DFT results

We ran GFN1-xTB (tight binding) on B₄P₃Sb (space group P3m1) (+0.5% uniaxial strain along [1-100]) (remark: without LO-TO splitting) and found that its highest Γ-point phonon frequency is 780 cm⁻¹.
When Sc5GaN6 (space group Pmmm) is calculated with SevenNet-0 (machine-learned potential) (remark: without LO-TO splitting), the highest Γ-point phonon frequency is 661 cm⁻¹.